First-principles data

corundum (alumina), cobalt substituting for aluminum (CoAl), charge +1, spin 1/2, about C3 symmetry, nucleus: Co with 6 O at 1.86 to 1.90 Å, part of the defect and with the most spin / PBEsol on HSE06 geometries (remark: not checked against measurements) / CQ(⁵⁹Co): 124 MHz
antiferrodistortive strontium titanate, cobalt substituting for titanium (CoTi), charge 0, spin 1/2, about C1 symmetry, nucleus: Co with 6 O at 1.82 to 1.95 Å, part of the defect and with the most spin / HSE06 (remark: not checked against measurements; some of the distortion may be the host's own) / CQ(⁵⁹Co): -163 MHz / electric field gradient asymmetry parameter: 0.06